{"compound": "rhombohedral Ba4HfO12Ru3(10-11) slab", "space_group": "R-3m, #166", "system": "terminated by a half layer of Hf, with Ba beneath, from the bulk band edges", "method": "HSE06", "CBM depth below vacuum [eV]": 3.12}
{"compound": "tetragonal Al2S3", "system": "substitutional fluorine on the sulfur site, Wyckoff site 16h, x = 0, y = 0.01, z = 0.08", "method": "DD-RSH-CAM", "(+/0) donor level above the valence band [eV]": 3.02, "(+/0) donor level below the conduction band [eV]": 0.05}
{"compound": "orthorhombic CuGd2O4(111) slab", "space_group": "Cmce, #64", "system": "terminated by 2 O, with 2 Gd beneath, from the bulk band edges", "method": "r2SCAN", "ionization potential (IP) [eV]": 4.95}
{"compound": "monoclinic AlCuV2(10-1) slab", "space_group": "P2_1/m, #11", "system": "terminated by a half layer of Al, with V beneath", "method": "r2SCAN", "work function [eV]": 3.83}
{"compound": "monoclinic CoY2(10-1) slab", "space_group": "C2/m, #12", "system": "Y-terminated, with Y and Co beneath", "method": "r2SCAN", "isotropic part of the surface stress tensor (positive for tension) [N/m]": 0.4}
{"compound": "orthorhombic Mg2O3Zn", "space_group": "Cmc2_1, #36", "system": "zinc monovacancy, under the most favorable growth conditions for the defect", "method": "r²SCAN with HSE06 band edges", "formation energy ΔEf with the Fermi level at the center of the bandgap [eV]": 3.68}
{"compound": "Zn0.833Ni2.167V2O8", "space_group": "Cmce, #64", "system": "substitutionally disordered alloy", "method": "r²SCAN+U", "average Ni–O bond length [Å]": 2.06, "average Zn–O bond length [Å]": 2.09}
{"compound": "w-AlN", "system": "calcium–zirconium defect pair (Ca_Al–Zr_Al)", "method": "r2SCAN", "lowest total energy found for defects 4.37 Å apart minus that of the nearest pair in the 0 charge state [eV]": 0.20}
{"compound": "spinel MgS4Sc2", "system": "native magnesium interstitial, under the most favorable growth conditions for the defect", "method": "r²SCAN with HSE06 band edges", "remark": "further charges may be stable", "formation energy at the VBM for charge state +2 [eV]": -2.82, "formation energy at the VBM for charge state +1 [eV]": -0.28}
{"compound": "MgIn2S4", "space_group": "Fd-3m", "system": "self-trapped hole", "method": "r2SCAN", "self-trapping energy [eV]": 0.09, "energy level above the valence band maximum [eV]": 0.41, "structural distortion energy ΔE_dist [eV]": 0.32}
{"compound": "orthorhombic Ca3InP3", "space_group": "Pnma, #62", "system": "indium-on-phosphorus antisite defect, Wyckoff site 4c, atomic coordinates 0.05, 0.25, 0.37", "method": "r²SCAN with HSE06 band edges", "(-/2-) double acceptor level above the valence band [eV]": 1.46, "(-/2-) double acceptor level below the conduction band [eV]": 0.22}
{"compound": "wurtzite GaN", "space_group": "P63mc", "system": "F on N's site next to Zn on Ga's site", "method": "HSE06", "complex binding energy for F_N^2+ + Zn_Ga^- -> (F_N–Zn_Ga)^+ (energy cost of separating the pair) [eV]": 1.54, "complex binding energy for F_N^0 + Zn_Ga^- -> (F_N–Zn_Ga)^- (energy cost of separating the pair) [eV]": 0.60}